| Formula | Symmetry | Theory | Cell volume per atom [Å^3/atom] |
|---|---|---|---|
| SrPbLuSbO6 | R3 | r²SCAN | 13.9 |